Simulation summary

r²SCAN+SOC run on HfAuCu4 [F-43m], +2% biaxial strain in the (001) plane finished: calculated bandgap energy = 0.00 eV
LDA run on MgPbP2 [I-42d] finished: enthalpy of formation = -0.11 eV per atom